Simulation summary

monoclinic C$_{20}$H$_{18}$ in C2, +2.4% (001) biaxial strain | B1WC | calculated band gap: 4.0 eV
scheelite-type BaWO4 in I41/a | PBEsol | calculated band gap: 4.7 eV
trigonal Zn$_5$HgS$_4$Se$_2$ in P3m1 | HSE06 | calculated band gap: 1.9 eV
CdBe2HgSe4 in I-42m | HSE06 | calculated band gap: 2.0 eV
NbWTi4Si2C8 in #6 | mBEEF | calculated band gap: 0.0 eV
BaSrCu2O8 in P1 | evGW0@PBEsol | calculated band gap: 2.0 eV
tetragonal YMn2C2 in No. 139, treated as non-magnetic | LDA | calculated band gap: 0.0 eV
orthorhombic Ag$_2$InBi$_3$ in Amm2 | HSE06 | calculated band gap: 0.0 eV
triclinic W$_2$MoSe$_3$STe$_2$ in P1, Cm ordering, 42% unlike pairs | GW (G0W0@r²SCAN) | calculated band gap: 1.3 eV
orthorhombic Mn$_2$Ni$_4$PtPd in Pmmm, (001) biaxial strain, ε$_∥$ = +2.25%, ε$_⊥$ = 0 | HISS | calculated band gap: 0.0 eV
triclinic C$_{20}$H$_{16}$Br$_2$ in P$\bar{1}$, -1.5% (001) biaxial strain | r²SCAN+D3(BJ) | calculated band gap: 3.2 eV
HfOCl2 in R3m, at 0.5 GPa | HSE06+D3 | calculated band gap: 4.3 eV
monoclinic Ba$_2$HfSe$_4$ in P2$_1$/m | GLLB-SC | calculated band gap: 4.0 eV
monoclinic Cu$_2$InGaSe$_2$Te$_2$ in C2 | B3LYP | calculated band gap: 1.2 eV
orthorhombic RhCoNi$_2$Al$_4$ in Amm2 | OFR2 | calculated band gap: 0.0 eV
half-Heusler TiNiGe in F-43m, +2.4% uniaxial strain along [111], other dimensions held | HSEsol | calculated band gap: 0.8 eV